First-principles data

## reaction Co(Me-amd)2* + H* → Co(Me-amd)* + HMe-amd* on Co/Si-terminated CoSi2(110), HMe-amd: N,N'-dimethylacetamidine, Me-amd: N,N'-dimethylacetamidinate
rev-vdW-DF2 results
remark: the saddle is only one stage's, and another may be higher; DFT didn't follow the whole path
d_TS(Co-N), breaking bond: 1.92 Å
TS N···H distance (bond formation): 1.41 Å
imaginary frequency of the transition state (magnitude, rigid slab): 1063 1/cm
q_Bader(ads) at the TS: -1.34 e
E_ZPE(TS) − E_ZPE(IS): -0.04 eV